ZnCdS2 (space group Cm) / DFT-PBE / formation energy -0.7 eV/atom
TiFeI$_{6}$ (space group R3), isolated sheet, 1 ML / rVV10 / electron affinity 5.1 eV